{"compound": "CuAsO3", "space_group": "R-3", "system": "(0001) surface, ending in half a plane of As over 3 O", "method": "r²SCAN", "mean of the two principal surface stresses (tension positive) [N/m]": 0.4}